DFT results

transition-state theory on r2SCAN+rVV10 predicts that the reaction O-[C6H12BO2]* + Hf(NMe2)4 → O-Hf(NMe2)3* + [C6H12BO2]NMe2 (Hf(NMe2)4 = tetrakis(dimethylamido)hafnium) at a full inhibitor layer of pinacolborane (bound by HBpin + H* → BC6H12O2* + H2; 3.3 per nm²) on OH-terminated amorphous HfO$_2$ (6.7 OH nm⁻²) (A = 1.19 nm², P = 10 Pa) (remark: not checked against measurements; from a constrained structure, not a true saddle; one patch of a glass that a learned potential made; the final products' energy is unknown; with estimated vibrations) has a log10 of the net rate per site in s⁻¹, ignoring competing reactions (150 °C) of -80.0, a log10 of the net rate per site in s⁻¹, ignoring competing reactions (250 °C) of -66.2 and a log10 of the net rate per site in s⁻¹, ignoring competing reactions (350 °C) of -56.8.